Computed values

## Ga on As's site near the interface of Al2O3 on In0.5Ga0.5As(110), 3.1 Å into the In0.5Ga0.5As from interface 1, the upper (110) face of In0.5Ga0.5As against Al2O3, at a site bonded to 2 Ga + 2 In
DFT-HSE06 results
remark: one site in one model; shallow levels aren't counted
charge state stable throughout the band gap of In0.5Ga0.5As: 0.00 e